First-principles data

With rev-vdW-DF2, we obtain for F absorbed interstitially just beneath the NiSi(111) surface with Ni/Si termination (axes b < a < c, the most weakly bound atom of an adsorbed layer of 10.4 F atoms/nm² (8 per cell), with the others left on the surface, most stable site 2.15 to 4.3 Å deep) (remark: this method missed its lab check on pure metals; a host atom moved far off its site; reference state: metastable, as a structure with a displaced host atom lies lower) a relative energy vs. surface F of 2.50 eV. With HSE, we obtain for interstitial H near SiO2 on the (0001) and (000-1) faces of 4H-SiC (1.5 Å into the amorphous SiO2 from interface 2, the C face, (000-1), of 4H-SiC against SiO2, bonded to 2 O at charge +1, bonded to 1 O at charge -1) (remark: one site in one model; a metastable level; includes a wider rearrangement of the stack; the H stays a proton, with its electrons on the stack's own atoms; not converged with the cell's size; its depth differs with its charge; this method missed its lab check) a defect level (0/-1) above E_V of 4H-SiC of 1.32 eV, a thermodynamic charge-transition level ε(0/-1) below the conduction-band minimum of 4H-SiC of 1.81 eV, an ε(0/-1) − E_VBM, a-SiO2 of 3.61 eV and a trap depth below the conduction band of amorphous SiO2, 0/-1 transition of 3.86 eV. Calculations on a C atom (in CH4, which has no bond to the surface; bonded to 4 H) of reacted CH3 (turned into CH4 (with H from the slab, with no bond to the surface)) on Ru(0001) fully covered with fcc-site H (0.99 nm⁻² coverage) with PBEsol ΔSCF on r2SCAN+rVV10 geometries (remark: other products may be lower) yield a C 1s binding energy (referenced to the Fermi level, calibrated to one measured line) of 283.97 eV. Calculations on tetrakis(dimethylamido)zirconium adsorbed on a full inhibitor layer of acetylacetone (enol) (bound by Hacac → C5H7O2* + ½ H2; 2.7 per nm²) on W(110) (clean surface) (in-plane cell area 1.48 nm²) with r2SCAN+rVV10 (remark: not checked against measurements) yield an E_ads of the molecule (negative = bound) of -0.79 eV. Calculations on P21/c ZrO2 (film constrained in plane to the (101) net of the polar phase, biaxially strained by +2%, in its own energetically favored orientation) with r2SCAN+rVV10 yield a mean Zr charge state from Bader partitioning, positive for electron loss of 2.68 e and a mean O charge state from Bader partitioning, positive for electron loss of -1.34 e. Calculations on AlClI on Al-terminated gamma-TiAl(110) with RPBE//rev-vdW-DF2 (remark: the same calculation in rev-vdW-DF2 missed its lab check) yield a formation energy ΔE_f with respect to solid aluminum and gaseous HCl, HI and H2 of -2.96 eV. With PBEsol on rescaled r2SCAN geometries (VASP), we obtain for Ga on Si's site at the single Shockley stacking fault (3,1) on (0001) in carborundum (SiC) (P6_3mc, No. 186) (4H, Zhdanov symbol read toward the Si-face, q = -1, referenced to its hexagonal site in bulk on the low-energy side of the polar stacking fault) (remark: not checked against measurements; uncertain by about 0.005 eV from the potential step across the fault) a relative energy of the site in a cubic-stacked layer 0.9 Å from the fault centre towards the anion-terminated face of 0.018 eV and a segregation energy in a hexagonally stacked layer 1.6 Å from the fault centre towards the cation face of -0.060 eV. With r2SCAN+rVV10, we obtain for an unsupported (-201) thin film of β-phase (C2/m) Ga2O3 with a thickness of 6 cation layers (indexed with a = 12.2 Å, b = 3.0 Å, c = 5.8 Å, (2×1) slab, each surface with 1 adsorbed H2O per 45 Å²) (remark: not checked against measurements; sensitive to the arrangement of H; the k-mesh can miss a band edge) an electron affinity from the bulk CBM, averaged over both surfaces of 4.84 eV. Calculations on the reaction MoCl5 → MoCl4* + Cl* at a full inhibitor layer of benzenethiol (bound by PhSH → C6H5* + S* + ½ H2; 2.0 per nm²), less one molecule per cell, on bare Mo(110) (1.54 nm² cell, gas at 10 Pa) with transition-state theory on r2SCAN+rVV10 (remark: not checked against measurements; from a constrained structure, not a true saddle; other bonds change too; with estimated vibrations) yield a log10 k_r (reverse reaction, k_r in s⁻¹) at 400 °C of 10.5. Calculations on interstitial Ni in Ni5Al3 (Cmmm) (with the a axis shorter than b) with r²SCAN (remark: this method missed its lab check on diffusion in compounds) yield an energy barrier for migration in the a direction, E_m of 0.57 eV, a Q_a (E_f + E_m), stoichiometric crystal at 300 °C of 4.36 eV, a migration barrier along the a axis relative to the lowest metastable state on the path of 0.19 eV, a migration energy E_m (∥ b) of 0.46 eV, a b-axis diffusion activation energy, E_f + E_m, stoichiometric crystal at 300 °C of 4.26 eV and a migration energy along the c axis of 0.46 eV. With DD-PBE0 on HSE06 geometries, we obtain for a substitutional Au impurity in diamond cubic elemental silicon (charge 0, spin 1/2, about C1 symmetry, nucleus: Si with 3 Si at 2.30 to 2.39 Å and 1 Au at 2.41 Å, 3.82 Å from the atom with the most spin) (remark: not the lowest state that a search found; the ground state is unsure) a N↑ − N↓ in the atom's Voronoi cell of -0.015 electrons. Calculations on a free-standing 2.32 nm thick (110) film of ruthenium monoaluminide (RuAl) (Pm-3m, No. 221) (11 monolayers) with r²SCAN (remark: magnetic here, unlike the bulk, perhaps spuriously; functionals differ widely on its moments) yield a largest local magnetic moment on any atom of 0.32 Bohr magnetons, a minimum local magnetic moment (negative if antiparallel to the largest) of -0.03 Bohr magnetons and a net magnetic moment per 22-atom cell (sum of atomic moments) of 0.64 Bohr magnetons. With HSE06-D3(BJ)//r2SCAN+rVV10, we obtain for the reaction [C5H9O2]* + MoO2Cl2 → Cl* + [C5H9O2]MoO2Cl* at a full inhibitor layer of pivalic acid (bound by tBuCOOH + OH* → C5H9O2* + H2O; 3.6 per nm²) on amorphous Al2O3 film surface with an areal OH density of 7.2/nm² (in-plane cell area 1.11 nm²) (remark: not checked against measurements; one patch of a glass that a learned potential made; the slab has a lower form) a reaction energy before product desorption, relative to the separated reactants of 0.75 eV. With LDA on r2SCAN+rVV10 geometries, we obtain for an unsupported (-111) nanosheet comprising 5 cationic layers of m-Hf0.5Zr0.5O2 (P21/c) (1 HF adsorbed on each side of the slab per 44 Å² cell, alternating Hf and Zr cation planes) (remark: not checked against measurements; sensitive to the arrangement of H) an abs(E_vac(top face) − E_vac(bottom face)) of 0.08 eV. With r²SCAN, we obtain for an ordered alloy with Mg on 1 of 8 Ga sites in gallium(III) arsenide (GaAs) (F-43m, No. 216) (neutral Ga7MgAs8 supercell, space group F-43m, uniaxial tension along [111], all other stress components relaxed) a volume strain ε_V in tension at ε = 14.4% of 9.2 %, a volume strain ε_V in tension at ε = 15% of 9.7 %, a volume strain ε_V in tension at ε = 15.6% of 10.2 %, a volume strain ε_V in tension at ε = 16.2% of 10.8 % and a volume strain ε_V in tension at ε = 17.5% of 12.0 %. With RPBE//rev-vdW-DF2, we obtain for cyclo[CCCHCHCH](ads) → CCHCHCHC(ads) on the Si-terminated (111) surface of NiSi2 (remark: not checked against measurements; the surface itself rearranges) a ΔE of reaction with adsorbates at infinite separation of 1.23 eV. Calculations on V_O defect in amorphous In-Ga-Zn oxide, In/Ga/Zn = 3/2/1 (number of atoms: 174, sample index: 3) with r2SCAN + transition-state theory (remark: a learned potential made the glass; not checked against measurements; corrected for the glass's own relaxation) yield a log D (base 10, D in cm²/s) for the +2 charge state at 100 °C of -15.8, a log D (base 10, D in cm²/s) for the +2 charge state at 200 °C of -13.0, a log D (base 10, D in cm²/s) for the +2 charge state at 300 °C of -11.1 and a log D (base 10, D in cm²/s) for the +2 charge state at 400 °C of -9.9. With r2SCAN+rVV10, we obtain for an N atom (in N2; bonded to N) of reacted N2O (split into N2 (on Ti) and O (on Ti)) on bare TiN(100) (coverage 0.86 per nm²) (remark: other products may be lower) a bond length d(N-N) of 1.10 angstrom and a height above the topmost non-hydrogen atom of the adsorbate-free surface of 3.2 angstrom. With LAK on r2SCAN geometries, we obtain for a Ga atom (bonded to 4 O; 2.29 Å from the defect) at an O vacancy (charge +2; the missing O was bonded to 2 In and 1 Ga; nearest metals In at 2.2 Å, Ga at 2.3 Å, Zn at 2.8 Å and In at 3.3 Å) in amorphous InGaZnO4 of low density (4.75 g/cm³) (remark: such values missed their lab check; a learned potential made the glass; includes a lasting rearrangement of the glass) a ⁷¹Ga quadrupolar coupling constant C_Q of 25.5 MHz. Calculations on a Si dangling bond (backed by three Si) near the interface of SiO2 on Si0.75Ge0.25(001) strained to Si (0.8 Å into the Si0.75Ge0.25 from interface 2, total charge 0, reaction: Si-H + H2O → Si-OH + H2) with RPBE (remark: one path at one site in one model; not checked against measurements) yield an initial-state energy relative to the isolated neutral passivated site and gas-phase H2O of 0.94 eV, a transition-state energy relative to the isolated neutral passivated site and gas-phase H2O of 2.07 eV and a final-state energy relative to the isolated neutral passivated site and gas-phase H2O of 0.72 eV. With CCSD(T)//PBE0-D3(BJ), we obtain for the gas-phase reaction Zr(iPr)(NMe2)3 → ZrH(NMe2)3 + propene (remark: not checked against measurements) an enthalpy of activation at 298 K (one step) of 126.1 kJ mol⁻¹. Calculations on Na3Hg2 (P42/mnm) (r2SCAN structure) with r²SCAN yield a resistivity–mean free path product for transport along a, constant-λ approximation of 35.1 ×10⁻¹⁶ Ω m², a (ρ₀λ)_c, constant mean free path of 17.4 ×10⁻¹⁶ Ω m² and a ρ_0λ from the directionally averaged conductivity in the constant-mean-free-path approximation of 26.2 ×10⁻¹⁶ Ω m². Calculations on the gas-phase oxidative addition Ru(tmm)(CO)2 + HI → RuH(tmm)I(CO)2 (tmm: trimethylenemethane) with r2SCAN-D4//ωB97X-D3(BJ) (remark: the same calculation in ωB97M-V missed its lab check on transition metals' reaction enthalpies; a species has a lower, rearranged form; a species is a high-lying triplet, not what would really form) yield a ΔH_r(T = 298 K) of 12.8 kJ mol⁻¹. Calculations on Al-doped InGaZnO4 (R3m, 6.25% of Ga sites, 7.7×10²⁰ cm⁻³) (Ga/Zn layer-ordered crystal, periodic neutral dopants, pristine r2SCAN cell, no SOC) with TASK on r2SCAN geometries (remark: not checked against measurements) yield an energy shift of the top of the valence band on doping, with the cores of the host atoms lined up of -0.006 eV, an unfolded spectral weight of the valence band maximum of 100 %, a percentage contribution of aluminum to the valence band maximum (VBM) of 0.0 %, a dopant-induced CB edge shift (host-core reference) of 0.028 eV, an unfolded spectral weight of the conduction band minimum of 100 % and a proportion of the CBM wavefunction residing on Al of 0.4 %. Calculations on interstitial Cu in α-quartz SiO2 (P3221) (net spin 1 μB at charge 0 and 0 μB at charge -1, in a metastable form at charge 0) with HSE (remark: one charge is never the lowest (negative U)) yield a ΔQ in the one-dimensional configuration coordinate diagram (0/-1) of 4.08 amu^½ Å and a maximum displacement of any atom between the q = 0 and q = -1 geometries of 0.36 angstrom. Calculations on a 6-atom Al cluster on Rh(111) (unreacted with the surface) with RPBE (remark: the same calculation in r2SCAN+rVV10 missed its lab check; a larger cell may hold a lower, longer shape) yield an energy of the heaped or upright form less the flat-lying form of 2.17 eV. Calculations on ScRu2 intermetallic (P6_3/mmc, No. 194) with r2SCAN + SOC + Boltzmann transport (remark: the same calculation in r2SCAN missed its lab check; the mean free path is too short for Boltzmann transport to be reliable) yield an EMFP at 295 K, ∥ a (ρλ product / phonon-limited resistivity) of 1.65 nm, a c-axis electron mean free path at 295 K, ρλ/ρ_ph of 1.38 nm, a current-weighted electron mean free path along the a axis at 295 K of 2.01 nm and a λ_e along c (current-weighted, T = 295 K) of 1.54 nm. With LC-ωPBE, we obtain for an As dangling bond (backed by one Al, one Ga and one In) near the interface of Al2O3 on As-terminated In0.5Ga0.5As(001) (1.1 Å into the In0.5Ga0.5As from interface 1, the upper As-terminated (001) face of In0.5Ga0.5As against Al2O3, total charge 0, reaction: among the atoms of As• + HF, a step that breaks F-H and forms As-H) (remark: one path at one site in one model; a more direct path may be much lower; not checked against measurements) a forward reaction barrier of 0.01 eV and a reverse reaction barrier of 0.96 eV. Calculations on an In atom (bonded to 5 O at 2.06 to 2.24 Å) in amorphous In-Zn oxide (In:Zn = 1:1) (defect-free, quenched sample 2) with r2SCAN with semicore states (remark: such values missed their lab check, which had only other elements; a learned potential made the glass) yield a ¹¹⁵In quadrupole coupling C_Q (eQV_zz/h) of 329 MHz. Calculations on vacancy-mediated Al diffusion in niobium(IV) carbide (NbC) (Fm-3m, No. 225) (on the Nb sublattice, in a pair with one Nb vacancy) with RPBE on r2SCAN geometries (remark: not checked against measurements; the ideal crystal is unstable in this method) yield a solute–vacancy binding energy (positive = attractive) of -0.06 eV. Calculations on interstitial P in ZB indium(III) phosphide (charge 0, spin 1/2, about Cs symmetry, nucleus: P with 4 In at 2.52 to 2.56 Å, 4.16 Å from the atom with the most spin, mean of 2 alike) with DD-PBE0 on HSE06 geometries yield a N↑ − N↓ in the atom's Voronoi cell of 0.011 electrons. Calculations on an O atom (neighbours Ga at 1.81 Å (which has 3 O), Ga at 1.84 Å (4 O); 2.44 Å from the defect) at interstitial H (charge 0; as H on metal; nearest metals Ga at 1.7 Å, Ga at 2.7 Å, In at 2.9 Å, Ga at 3.0 Å and Ga at 3.1 Å) in amorphous In-Ga-Zn oxide (In:Ga:Zn = 1:2:1) with LAK on r2SCAN geometries (remark: a learned potential made the glass; this form is never the stable one in HSE06) yield a ¹⁷O isotropic hyperfine coupling constant of -25.0 MHz, a principal value of A(¹⁷O) with the smallest magnitude of 15.0 MHz, an intermediate-magnitude principal value of the ¹⁷O hyperfine tensor of 16.0 MHz and a largest-magnitude principal component of the oxygen-17 hyperfine interaction of -108 MHz.